formula  system  functional  interatomic distance d_B–N from the defect B, averaged over 4 adjacent N atoms [Å]  net integrated spin magnetization [μB]
GaN  B replacing Ga paired with Fe replacing Ga (BGa–FeGa), charge 0, C1 symmetry  r²SCAN  1.663  5